1. HfTa2Nb5N8 (space group P1, triclinic), neutral N vacancy (VN) (site 7 of 8), 32-atom host supercell: DFT-HSE06 density of electronic states g(E) within roughly 0.4 eV on either side of the Fermi level 0.290 states/eV per atom
2. W4Mo3 (space group R3m, rhombohedral), (11-20) slab, 6.7 Å thick film: DFT-r2SCAN mean nearest-neighbour (NN) spacing 2.673 Å, film thickness (nucleus to nucleus) 4.345 Å, shortest interatomic distance 2.656 Å
3. Na2CdSiSe2S2 (space group C2, monoclinic): DFT-r2SCAN hole effective mass (harmonic mean over directions) 0.872 m₀, ΔH_mix relative to Na2CdSiSe4 (I-42m) and Na2CdSiS4 (I-42m) 0.256 meV atom⁻¹
4. Hf4Fe4Ir2Rh2AlIn3 (space group Fmm2, orthorhombic): HSE12 ΔH_mix relative to Hf2Fe2IrRhAl2 (P-4m2) and Hf2Fe2IrRhIn2 (P-4m2) 2.525 meV atom⁻¹